r2SCAN+rVV10 run on free-standing (010) slab of antipolar orthorhombic (Pbca) Hf0.5Zr0.5O2 with 6 cation layers, indexing cell 10.0 × 5.2 × 5.1 Å, alternate-plane Hf/Zr order, substitution per face: 2 NH for O per 51 Å² (remark: not checked against measurements; sensitive to the arrangement of H) finished: mean metal–ligand bond distance ⟨d⟩ in metal layer 1 numbered from the termination with the higher vacuum level = 2.081 angstrom, mean metal–ligand bond distance ⟨d⟩ in metal layer 2 numbered from the termination with the higher vacuum level = 2.137 angstrom, mean metal–ligand bond distance ⟨d⟩ in metal layer 3 numbered from the termination with the higher vacuum level = 2.140 angstrom, mean metal–ligand bond distance ⟨d⟩ in metal layer 4 numbered from the termination with the higher vacuum level = 2.139 angstrom, mean metal–ligand bond distance ⟨d⟩ in metal layer 5 numbered from the termination with the higher vacuum level = 2.136 angstrom, mean metal–ligand bond distance ⟨d⟩ in metal layer 6 numbered from the termination with the higher vacuum level = 2.082 angstrom